Simulation summary

Crystal, System, Method, Remark, "Energy of reactive adsorption from the gas phase, negative for exothermic adsorption [eV]"
ethanethiol on the clean Re(0001) surface, "coverage 0.95 per nm², reacted: split into C2H5S (on Re) and H (on Re), 1 S-H bond opened", vdW-DF2, the same calculation in r2SCAN+rVV10 missed its lab check; other products may be lower, -1.86